* TiAl4MgY2O12 (space group No. 6): r2SCAN bulk modulus 213 GPa
* MoTaN (space group No. 129): r2SCAN bulk modulus 323 GPa
* magnesium germanium arsenide (MgGeAs2) (space group No. 122): r2SCAN bulk modulus 60 GPa
* AlAsO4 (space group P3121): r2SCAN bulk modulus 34 GPa; vs experiment: bulk modulus 36 GPa (trigonal)
* CdCs4SbAs (space group No. 160): r2SCAN bulk modulus 11 GPa
* RuY3GdI5 (space group No. 1): r2SCAN bulk modulus 20 GPa
* RuCo2Mg3 (space group No. 164): r2SCAN bulk modulus 87 GPa
* HgSe (space group Pnma): r²SCAN+rVV10 bulk modulus 23 GPa; vs experiment: HgSe (F-43m): bulk modulus 48.3 GPa
* Pd4Co3 (space group No. 139): r2SCAN bulk modulus 186 GPa
* Fe6Mn2Ta (space group No. 36): r2SCAN bulk modulus 152 GPa
* tetragonal AuCsBr3 perovskite (space group No. 139): r²SCAN+rVV10 bulk modulus 19 GPa
* CdHgRh (space group No. 47): r²SCAN+rVV10 bulk modulus 110 GPa
* Ag5H2F12 (space group No. 14): r2SCAN bulk modulus 48 GPa
* half-Heusler SnAuMn: r2SCAN bulk modulus 91 GPa
* ZnNaAs (space group No. 62): r2SCAN bulk modulus 54 GPa
* VSe5 (space group No. 5): r²SCAN+rVV10 bulk modulus 22 GPa
* NbNiSi (space group Pnma): r2SCAN bulk modulus 222 GPa
* Al2Co (space group No. 189): r2SCAN bulk modulus 156 GPa
* InFe3O6 (space group No. 7): r2SCAN bulk modulus 194 GPa
* Fe3YSi2 (space group No. 194): r2SCAN bulk modulus 124 GPa
* Sn2MoTi5 (space group No. 115): PBEsol bulk modulus 141 GPa
* BN (space group Amm2): r2SCAN bulk modulus 110 GPa; vs experiment: BN (cubic, F-43m): bulk modulus 400 GPa
* Ga2Th3P2 (space group No. 166): r2SCAN bulk modulus 107 GPa
* NiAl3O8H4 (space group No. 2): r²SCAN+U bulk modulus 144 GPa